First-principles data

cubic Y2O3 (Ia-3), F on O's site next to Hf on Y's site, charge -1, spin 1/2, on the Y site with 6 O at a mean 2.28 Å, about C1 symmetry, nucleus: Y with 6 O at 2.24 to 2.38 Å, 3.71 Å from the atom with the most spin | r2SCAN on HSE06 geometries | net spin on the atom (in its Voronoi cell) 0.130 electrons
the hcp Ru(0001) / 3.5 H atoms per nm² / hcp Ru(0001) junction, listed from the bottom up, close-packed rows parallel | PBEsol + Landauer transport (remark: the same calculation in r2SCAN missed its lab check on sharp joins of pure metals; an idealized interface) | specific resistance 0.0363 fΩ m² | mean electron reflection probability 5.74 % | Landauer conductance per area 1.580 ×10¹⁵ S/m²
clean RuO2(110), etch step *OH + *OH → *O + H2O(g) (H2O forming from OH and a neighbouring OH; once the site has reacted with 2 HBr), surface area of 1.18 nm² per cell | RPBE//r2SCAN+rVV10 (remark: not checked against measurements; its electronic state is in doubt; r2SCAN+rVV10's magnetism here may be an artefact; the initial surface may have a lower form) | reaction energy (to the separated products) 1.92 eV | reaction energy (to the adsorbed products, before desorption) 0.82 eV
1T-hafnium(IV) sulfide, Pd substitutional on Hf | DD-RSH-CAM (remark: less sure for a partly filled d or f shell; a lower state may be missing) | transition level above valence band (0/-1) 1.21 eV | transition level below conduction band (0/-1) 0.86 eV | transition level above valence band (-1/-2) 1.64 eV | transition level below conduction band (-1/-2) 0.42 eV
SiH3SiH2SiH2 on Si-terminated C54 TiSi2(111) with preadsorbed N(CH3)2 (3.7 nm⁻²), in-plane cell area 1.36 nm² | r2SCAN+rVV10//rev-vdW-DF2 (remark: the same calculation in rev-vdW-DF2 missed its lab check on clean surfaces; the layer rearranges into a higher form than its reference, and a lower one may exist; an adsorbed state may be short-lived) | formation energy (against SiH4(g) and H2(g)) 0.07 eV | change in adsorption energy from the clean surface (positive if weaker) 0.87 eV
amorphous-phase Zr2Al2O7, reaction Al-O + H2 → Al-H + H-O of one molecule with one Al-O bond, one site selected for a low-lying product, d(Al–O) = 1.81 Å, attacked Al with 5 O neighbors, leaving O with 2 Al and 1 Zr, ∠ at O = 104° and 136° from this bond | r2SCAN+rVV10 (remark: this method missed its lab check on reaction energies; a learned potential made the glass; other bonds change too; the search is unsure in glasses with a metal; the attacked bond doesn't fully break) | reaction energy (from the free gas and the empty glass, negative if favourable) 0.89 eV
GaF3(01-12) (5-fold-coordinated site), ligand transfer F* + BCl3 → Cl* + BFCl2, which hands Cl to a top Ga atom (originally bonded to 5 F), surface area of 2.01 nm² per cell | r2SCAN+rVV10 (remark: not checked against measurements; the ligand ends on another atom) | reaction energy (from the most strongly bound state found to the separated products) 1.26 eV
α-Al2O3 (R-3c), Hf on Al's site next to interstitial O, charge -1, atom: O with 3 Al at 1.87 to 2.01 Å, 1 Hf at 1.98 Å and 4 O at 2.14 to 2.42 Å, part of the defect | r²SCAN | Bader charge of O (ground state) -1.51 e | change in the Bader charge of O (from the perfect crystal) 0.16 e
normal-density amorphous SiO2 generated by bond switching, reaction Si-O + HBr → Si-Br + H-O of one molecule with one Si-O bond, for one representative 1.6 Å Si–O bond, attacked Si coordinated by 4 O, leaving O by 2 Si, Si–O–Si angle 147° | transition-state theory on r2SCAN+rVV10 (remark: not checked against measurements; the glass is a bond-switching model; the highest of 3 saddles; the attacked bond doesn't fully break; a higher saddle may lie on the way; no tunnelling or back reaction) | log10 of the prefactor in s⁻¹ (including the zero-point term, 25 °C) 11.1 | log10 of the rate constant in s⁻¹ (once the molecule is beside the bond, 400 °C) -2.7 | log10 of the rate per bond in s⁻¹ (in equilibrium with the gas at 1 bar, 400 °C) -10.4 | log10 of the prefactor in s⁻¹ (including the zero-point term, 400 °C) 11.8 | log10 of the rate constant in s⁻¹ (once the molecule is beside the bond, 900 °C) 3.7 | log10 of the rate per bond in s⁻¹ (in equilibrium with the gas at 1 bar, 900 °C) -3.6
cubic trimolybdenum silicide (Mo3Si) (Pm-3n), isolated 0.18 nm thick (100) slab, 1 atomic plane(s), mixed Mo-Si plane exposed top and bottom | r²SCAN (remark: partly reconstructed from the ideal cut; magnetic here, unlike the bulk, perhaps spuriously; functionals differ widely on its moments) | largest atomic magnetic moment 1.40 μB | lowest atomic magnetic moment (negative if opposed to the largest) -1.40 μB | net sum of the atomic magnetic moments (per 3-atom cell) 0.00 μB
a-Ga-Zn-O (cation ratio Ga:Zn = 5:1), no defects, quench #5 | LAK ΔSCF on r2SCAN geometries (remark: such values missed their lab check; a learned potential made the glass) | change in the mean binding-energy difference O 1s less Ga 2p (relative to crystalline β-Ga2O3) -0.11 eV | change in the mean binding-energy difference O 1s less Zn 2p (relative to crystalline ZnO) 0.04 eV
interstitial H near the interface of HfO2 on Ge(001), 3.9 Å into the Ge from interface 1, the upper (001) face of Ge against HfO2, bonded to 1 Ge at charge +1, bonded to 1 Ge at charge -1 | HSE06 (remark: one site in one model; its depth differs with its charge) | net spin moment (charge state -1) 0.00 μB | length of the H atom's shortest bond, to Ge (charge state -1) 1.753 Å | intrinsic atomic orbital (IAO) charge of the H atom (charge state -1) -0.15 e
cleavage of the Si–Ge bond by aqueous F⁻ in the Si(GeH3)(OH)2-GeH3 cluster model of SiGe, extra explicit waters: 4, etchant: 1 M, mechanism: associative | ωB97M-V/C-PCM//B3LYP-D4 (remark: this method missed its lab check; ωB97M-V's barriers for Ge and SiGe are far above those from measured etch rates) | Gibbs energy barrier at 25 °C (largest rise from the reactants or any minimum reached first) 23.6 kJ/mol | log10 of the Eyring rate per bond in s⁻¹ (25 °C, 1 mol/L of etchant) 8.7
MoOF4* dissociation to MoOF3* + F* on CO/Mo(110) with 10.7 CO species/nm², in-plane cell area 1.12 nm² | optB88-vdW//rev-vdW-DF2 (remark: the same calculation in rev-vdW-DF2 missed its lab check on clean surfaces' barriers; it binds differently on the clean surface) | energy of the transition state less that on the clean surface, both relative to the gas 2.88 eV
near-interfacial O_i defect in an a-Al2O3/a-SiO2 stack, in a-Al2O3, 2.6 Å from interface 1, bonded to 1 Al + 1 Si for q = +1 and 1 Al + 1 Si for q = -2 | HISS (remark: one site in one model; includes a wider rearrangement of the stack; the defect moves or rebonds away from this site; not converged with the cell's size; its depth differs with its charge; the same calculation in HSE06 missed its lab check) | transition level above valence band of amorphous Al2O3 (+1/-1) 1.51 eV
a-In-Ga-O (cation ratio In:Ga = 2:1), In atom (bonded to 6 O at 2.08 to 2.52 Å), no defects, quench #4 | r²SCAN (remark: such values missed their lab check, which had only other elements; a learned potential made the glass) | quadrupole coupling C_Q of ¹¹⁵In 306 MHz | field-gradient asymmetry η 0.38
C on O's site with added H near the interface of amorphous Al2O3 on amorphous InGaZnO4, 6.3 Å into the amorphous InGaZnO4 from interface 2 | TASK (remark: one site in one model; the glass itself may hold the carrier; the passivant doesn't stay bonded at the defect; the defect moves or rebonds away from this site; includes a wider rearrangement of the stack; an unsure charge correction; its depth differs with its charge; the same calculation in HSE06 missed its lab check) | transition level above valence band of amorphous InGaZnO4 (+7/+1) 2.46 eV
Cl substituting for Mo at the coincidence interface of tetragonal MoSi2(110) with bilayer graphene, one solute atom per 0.71 nm², matched at 4:13 surface cells, rotated by 13.9°, graphene strained by 2.1% and 1.8% | r2SCAN+rVV10 (remark: the same calculation in r2SCAN missed its lab check; an idealized interface, with no sites tried inside the graphene) | Rice-Wang change in the work of separation per solute atom (negative if embrittling) (solute on the MoSi2 fracture surface) -1.39 eV | change in the work of separation per area (solute on the MoSi2 fracture surface) -0.32 J/m²
Si(111), with one OH on each top Si atom, band of the antisymmetric Si-C stretch of CH3 bonded to Si (mixed with the rock of CH3 bonded to Si; 2 modes per cell) at the reacting site after the step O-H* + SiMe3(NMe2) → O-SiMe3* + HNMe2, 1.2 nm² cell | r2SCAN+rVV10 (remark: an idealized termination; the product may have lower forms) | harmonic wavenumber (intensity-weighted mean) 690 cm-1 | harmonic wavenumber with D in place of H 553 cm-1
single Zr atom on freestanding monolayer 1H-MoTe2 with a V_Mo defect, adsorbed state, 62-atom supercell of the sheet | r2SCAN+rVV10 | highest filled level relative to the vacuum (on the atom's side) -4.21 eV | lowest empty level relative to the vacuum (on the atom's side) -3.88 eV
GaAs:Hf (F-43m, [Hf] = 1.4×10²¹ cm⁻³, 6.25% of the Ga sublattice), neutral dopants arranged periodically, fixed undoped r2SCAN cell, without spin-orbit interaction | HSE06 on r2SCAN geometries (remark: not checked against measurements) | share of the conduction band edge on Hf 0.5 % | spin splitting of the conduction band edge (minority minus majority) 0.022 eV
[Fe(C3H4N2)2(OH)(H2O)3]²⁺ in aqueous solution, octahedral, sextet, ligand bound by 2 ring N, protonated at ring N ×2; ligand, in any protonation state: pyrazole | B3LYP-D4/C-PCM with no outer waters | O-H bond length of the most positive H 0.972 Å | zero-point energy 612.3 kJ/mol | coordination number of Fe 6
a-In-Zn-O (cation ratio In:Zn = 1:2), Zn atom (bonded to 4 O; 3.51 Å from the defect) at interstitial H (charge +1; as a hydroxyl; nearest metals Zn at 2.3 Å, Zn at 2.5 Å, Zn at 2.5 Å, In at 2.6 Å and Zn at 2.7 Å) | LAK on r2SCAN geometries (remark: such values missed their lab check; a learned potential made the glass) | quadrupole coupling C_Q of ⁶⁷Zn 17.9 MHz
tetragonal Ti2CN (I41/amd), Na interstitial, chemically ordered alloy | RPBE on r2SCAN geometries (remark: not checked against measurements) | solution energy (against bulk Na) 9.66 eV
a-In-Ga-O (cation ratio In:Ga = 3:1), In atom (bonded to 5 O at 2.05 to 2.18 Å), no defects, quench #5 | r²SCAN (remark: such values missed their lab check, which had only other elements; a learned potential made the glass; the sign means little, as η is near 1) | quadrupole coupling C_Q of ¹¹⁵In 114 MHz | field-gradient asymmetry η 0.99
hydroxylated (0001) surface of wurtzite ZnO with 5.6 bridging OH groups per nm², surface Zn atom (bonded to 4 O, and to O of the adsorbate; 1.2 Å below the adsorbate-free surface's top heavy atom; one of 2 alike) beside intact adsorbed hexafluoroacetylacetone (enol), surface coverage 0.92 nm⁻² | r2SCAN ΔSCF on r2SCAN+rVV10 geometries (remark: its lab check passed, but had no case like this; the slab has an unscreened polarization field; the slab's own field lowers the top's lines by roughly 0.2 eV against the substrate's; a bond of the surface opens) | core-level Zn 2p3/2 binding-energy shift (relative to the substrate's own line) 0.20 eV | initial-state part of the Zn 2p3/2 shift (relative to the substrate's own line) -0.10 eV
LiF(100), ligand transfer F* + SiI4 → I* + SiFI3, which hands I to a top Li atom (originally bonded to 5 F), 1.18 nm² cell | r2SCAN+rVV10 (remark: not checked against measurements; the product has a lower form) | reaction energy (from the separated reactants to the separated products) 1.19 eV | desorption energy of the gaseous product 0.86 eV
perovskite CaTiO3 supercell of 8 formula units with 1 Ti replaced by Zn and 1 O removed, stress-free P1 cell, most stable ordering found, pseudocubic frame with a ≤ b ≤ c | r2SCAN+rVV10 (remark: this method missed its lab check; the cell is polar, so this may be a frozen ferroelectric's response) | soft-mode frequency along a 99 cm-1 | soft-mode frequency along b 55 cm-1 | soft-mode frequency along c 93 cm-1 | soft-mode share of the ionic permittivity along a 0.25 | soft-mode share of the ionic permittivity along b 0.27 | soft-mode share of the ionic permittivity along c 0.27
amorphous Al3O3N, reaction Al-N + NH3 → Al-NH2 + H-N of one molecule with one Al-N bond, at one 1.92 Å bond picked as typical, with the attacked Al bonded to 2 O and 2 N, and the leaving N to 4 Al at angles of 100°, 101° and 113° to the bond, at the transition state | r2SCAN+rVV10 (remark: a learned potential made the glass; other bonds change too) | Bader charge of the attacked Al 2.46 e | Bader charge of the leaving N -2.15 e | Bader charge of the molecule's N -1.59 e | Bader charge of the transferred H 0.39 e
tetragonal Nb4N3 (I4/mmm), Fe substitutional on Nb, lowest-energy inequivalent site | r²SCAN | Bader charge of Fe 0.73 e | magnetic moment of Fe 3.10 μB | relaxation volume -2.2 Å³ | shortest Fe-N distance 2.21 Å | shortest Fe-Nb distance 2.82 Å
N adsorbed on free-standing monolayer 1T-PtS2 | HSE06 | most stable charge with Fermi level in mid gap 0.00 e | highest stable charge 1 e | lowest stable charge -1 e
Si0.75Ge0.25(001) channel strained to Si with HfO2/SiO2 as gate dielectric, Si vacancy with added H (charge -1; 2.6 Å into the Si0.75Ge0.25 from the Si0.75Ge0.25/SiO2 interface at the channel's upper face; nearest its centre are H at 0.6 Å, Si at 2.0 Å and Si at 2.2 Å) in a stack | PBEsol on HSE06 geometries (remark: atoms' shifts narrowly missed their lab check; one small model of the interface; the alloy is an ordered stand-in) | initial-state Si 2p binding-energy shift caused by the defect (one atom 2.0 Å from the defect's centre) -0.45 eV | initial-state Si 2p binding-energy shift caused by the defect (one atom 2.2 Å from the defect's centre, the lower in value of 2 sorts there) -0.16 eV | initial-state Si 2p binding-energy shift caused by the defect (one atom 2.2 Å from the defect's centre, the higher in value of 2 sorts there) 0.37 eV | initial-state Si 2p binding-energy shift caused by the defect (one atom 2.6 Å from the defect's centre) -0.63 eV | initial-state Ge 2p binding-energy shift caused by the defect (one atom 3.5 Å from the defect's centre) -0.20 eV | initial-state Si 2p binding-energy shift caused by the defect (one atom 3.6 Å from the defect's centre, the 3rd highest in value of 3 sorts there) -0.28 eV